Task: estimate the r2SCAN+D3(BJ) result for the (11-20) surface of SrZnSi in P63/mmc (6.4 Å film).
Answer: surface energy σ 1.28 J/m2

Q: What does HSE give for the (0001) surface of Ag3ZnIn3 in P63/mmc (11.1 Å film)?
A: The calculated VBM–CBM gap is 0.00 eV.

Q: What does v2-sregTM give for the (11-20) surface of TiNb3C2P2 in P3m1 (8.1 Å film)?
A: The work function is 4.10 eV.

Q: What does HSE give for a substitutional Li impurity at the Ag site (Li_Ag) in AgInGa2 in P4/mmm (site fraction 1/8)?
A: The N(E) within ~0.4 eV of EF is 0.330 states/eV per atom.

Task: estimate the r2SCAN+SOC result for a substitutional Sn impurity at the In site (Sn_In) in La6In2NO in Fm-3m (site fraction 1/8) (remark: doubtful: it includes the strain energy of another functional's geometry).
Answer: substitutional energy -0.63 eV

Task: estimate the HSE result for Y6NiI10 in P-1.
Answer: calculated widest band gap in the vicinity of the Fermi level 0.994 eV and calculated E_gap (HOMO-LUMO) 0.994 eV

Q: What does PET-OMat-S (machine-learned potential) give for Y2Au2Pb in P4_2/mnm?
A: The E_form is -0.81 eV atom⁻¹.

Task: estimate the HSE result for a substitutional W impurity at the Mo site (W_Mo) (next to 2 Mo, 6 Si and 4 Ta) in TiMo2TaSi4 in Pmm2 (site fraction 1/8).
Answer: N(E) within ~0.4 eV of EF 0.355 states/eV per atom

Q: What does LDA give for an Ag2SnSSe2(010) slab in Cmc2_1 (3.6 Å thick film)?
A: The ionisation energy is 5.54 eV.

Task: estimate the MACE-MPA-0 (machine-learned potential) result for SnSiGe2Se8 in C2.
Answer: polycrystalline shear wave velocity 1.550 km s⁻¹ and Debye temperature (elastic) 165.6 K

Task: estimate the GLLB-SC result for Cd6S5Se in Cm.
Answer: calculated VBM–CBM gap 2.12 eV

Q: What does MACE-MPA-0 (machine-learned potential) give for Ba4PBiO in I4mm?
A: The lowest optical phonon frequency at Γ (imaginary shown as negative) is 31.83 cm⁻¹.

Task: estimate the HSE result for AgZn5 in P-62m.
Answer: N(E) within ~0.4 eV of EF 0.153 states/eV per atom

Q: What does r2SCAN+D3(BJ) give for a neutral vacancy on the Hf sublattice (V_Hf) (next to 6 S) in Hf3Zr2S6Se4 in P3m1 (45-atom simulation cell)?
A: The mean outward displacement of first-shell atoms from the defect site is -0.209 Å and the maximum change in position of a host atom is 0.897 Å.

Task: estimate the HSE result for La2NiGaSi2 in Imm2 (remark: doubtful: it includes the strain energy of another functional's geometry).
Answer: E_form -0.81 eV atom⁻¹

Q: What does r²SCAN give for Mg6IrPd2 in P-3m1?
A: The lattice constant a is 4.557 Å, the c is 8.568 Å, the density ρ is 5.935 g cm⁻³, the mean nearest-neighbour distance is 2.669 Å and the shortest interatomic distance is 2.559 Å.

Q: What does r2SCAN+SOC give for a NbWB(001) slab in Cmcm (4.7 Å thick film)?
A: The work function is 3.90 eV.

Q: What does BEEF-vdW give for MoCr2 in P63/mmc?
A: The N(E) within ~0.4 eV of EF is 1.360 states/eV per atom.

Q: What does HSEsol give for a Ca3YHf2As6(010) slab in C2/m (11.9 Å thick film)?
A: The N(E) within ~0.2 eV of EF is 0.276 states/eV per atom.

Q: What does r²SCAN give for a substitutional Se impurity at the S site (Se_S) (site 1 of 3) in wurtzite-stannite Cu2CdSiS4 (site fraction 1/16)?
A: The lattice constant a is 7.628 Å, the cell length b is 6.480 Å, the c is 6.252 Å, the ⟨d⟩ from the doped site to its 4 NNs is 2.445 Å and the volume change per atom is 1.067 %.

Task: estimate the HSE result for a Sc6BiSe3(010) slab in P2_1/m (7.7 Å thick film).
Answer: N(E) within ~0.2 eV of EF 0.592 states/eV per atom

Task: estimate the LDA result for Np2Se5 in P4_2/nmc.
Answer: N(E) within ~0.4 eV of EF 1.871 states/eV per atom, degree of spin polarisation around EF 92.29 % and highest spin moment of any atom 3.225 μB

Q: What does r²SCAN give for Co3Pd2CuSe8 in R3m?
A: The N(E) within ~0.4 eV of EF is 0.400 states/eV per atom.

Task: estimate the GGA-PBEsol result for a neutral vacancy on the Pd sublattice (V_Pd) in Fe3PtPd2 in Cmmm (36-atom simulation cell).
Answer: mean outward displacement of first-shell atoms from the defect site -0.047 Å and maximum change in position of a host atom 0.061 Å